formula	symmetry	system	functional	lowest optical phonon at the zone centre (negative if imaginary) [cm⁻¹]
orthorhombic TiAu5	No. 65	pressure: 20 GPa	r²SCAN	73.33